First-principles data

Cd4STe3 (I-42m) / PET-MAD-S 1.6 (machine-learned potential) / volume: 32.5 Å³ per atom
Ag2ZnSiS2Se2 (Fmm2) / HSE12 / volume: 22.6 Å³ per atom
NiPt3Al8 (Pm-3m) / r²SCAN+rVV10 / volume: 16.5 Å³ per atom
NbTa3Se8 (R-3m) / r²SCAN+D3(BJ) / volume: 22.5 Å³ per atom
SrMgAuGa (R3m) / r²SCAN / volume: 25.6 Å³ per atom
ZnNiTi4 (P4/mmm) / HSEsol / volume: 14.8 Å³ per atom
Co4Lu2GdLaSi4 (Imm2) / HSE06 (remark: doubtful: it relaxed to a cell whose proportions differ from the given one's by over 8%) / volume: 17.9 Å³ per atom
PbSnSi (P3m1) / PBEsol / volume: 31.3 Å³ per atom
CuPdLa2 (Amm2) / PBEsol / volume: 24.3 Å³ per atom
Ag3Zn (Pm-3m) / rVV10 / volume: 17.4 Å³ per atom
Ga3Cd3As3SeS2 (Cm) / PBE0 / volume: 24.5 Å³ per atom
AgAlY2 (Fm-3m) / WC / volume: 23.3 Å³ per atom
GaInSb2 (R3m) / PET-OMAD-S (machine-learned potential) / volume: 31.6 Å³ per atom
Ta2SrSO5 (Cm) / r²SCAN / volume: 15.9 Å³ per atom
Si4GeC3 (P-43m), +0.8% equibiaxial strain in (001) / PBEsol / volume: 12.7 Å³ per atom
AlGa4As3N2 (C2), under 12 GPa / PET-OMAD-S (machine-learned potential) / volume: 15.5 Å³ per atom
Zn4MgS3Se2 (R3m) / OFR2 / volume: 21.0 Å³ per atom
MoZrSi (P-62m) / LDA / volume: 16.2 Å³ per atom
FeRbSe2 (I-4m2) / SevenNet-0 (machine-learned potential) (remark: not the ground state) / volume: 28.8 Å³ per atom
ZnCa4Se5 (I-4m2) / r²SCAN / volume: 32.4 Å³ per atom
cubic perovskite MoBaO3, +0.5% strain applied along the [001] axis / HSE12s / volume: 12.8 Å³ per atom
Zn7CdS5Se3 (P3m1) / r²SCAN / volume: 21.4 Å³ per atom
NiAg2W (P4/mmm) / SOGGA / volume: 14.8 Å³ per atom
ZnN (F-43m) / PET-OMAD-S (machine-learned potential) / volume: 11.5 Å³ per atom